Calculated properties

Compound; Symmetry; System; Method; Result
Cs2ZrF6; P-3m1; same cell size and shape as Cs2TiF6; r²SCAN; "mean NN distance 2.239 Å; mean Zr-site bond distance (CN = 6) 2.016 Å"
Pb2Cd2SSe3; Pm; shear strain of +2.4% between the [001] and [010] directions; HSE06; "mean NN distance 2.838 Å; shortest Se–X distance (X in the first shell) 2.805 Å; maximum distance from Se to its first-shell neighbors 3.077 Å"
wurtzite ZnTe; -; shear strain of +3.6% between the [11-20] and [0001] directions; r²SCAN; "mean NN distance 2.638 Å; shortest Zn–X distance (X in the first shell) 2.638 Å; maximum distance from Zn to its first-shell neighbors 2.656 Å"
SiGe3; R3m; +3% equibiaxial strain in (0001), other strain components zero; r²SCAN; "mean NN distance 2.449 Å; shortest Ge–X distance (X in the first shell) 2.418 Å; maximum distance from Ge to its first-shell neighbors 2.495 Å"
wurtzite GaN; P63mc; +1.5% shear strain between [0001] and [1-100]; r²SCAN; "mean NN distance 1.947 Å; shortest Ga–X distance (X in the first shell) 1.946 Å; maximum distance from Ga to its first-shell neighbors 1.956 Å"
BaPdPbSi2; I4mm; same cell size and shape as BaPdGeSi2; r²SCAN; "mean NN distance 2.642 Å; mean Pb-site bond distance (CN = 5) 2.744 Å"
YNiCdSi2; I-4m2; same cell size and shape as YNiZnSi2; r²SCAN; "mean NN distance 2.460 Å; mean Cd-site bond distance (CN = 4) 2.418 Å"
rock-salt InSe; -; ε = +3% along [001], all other strain components zero; r²SCAN; "mean NN distance 2.931 Å; shortest In–X distance (X in the first shell) 2.931 Å; maximum distance from In to its first-shell neighbors 3.019 Å"